{"formula": "Sc4MgZnGa2", "sg": "R-3m", "xc": "DFT-r2SCAN", "Sc 3d orbital occupancy per atom": 2.0, "EF-referenced center of mass of the occupied Sc 3d partial DOS [eV]": -1.57, "Zn 3d orbital occupancy per atom": 9.9, "EF-referenced center of mass of the occupied Zn 3d partial DOS [eV]": -7.46, "Ga 4s orbital occupancy per atom": 1.3, "EF-referenced center of mass of the occupied Ga 4s partial DOS [eV]": -6.66}
{"formula": "Ba4Pt5P5", "sg": "Cmcm, #63", "xc": "DFT-r2SCAN", "Ba 5p orbital occupancy per atom": 6.0, "EF-referenced center of mass of the occupied Ba 5p partial DOS [eV]": -13.17, "Pt 5d orbital occupancy per atom": 9.1, "EF-referenced center of mass of the occupied Pt 5d partial DOS [eV]": -3.25, "P 3p orbital occupancy per atom": 4.0, "EF-referenced center of mass of the occupied P 3p partial DOS [eV]": -3.63}
{"formula": "Lu2WO6", "sg": "C2/c", "xc": "DFT-r2SCAN", "energy spacing of the two uppermost valence bands [eV]": 0.20}
{"formula": "Tl2WOF5", "sg": "I4mm", "xc": "r2SCAN+U+rVV10", "ab-plane hole mass [m₀]": 11}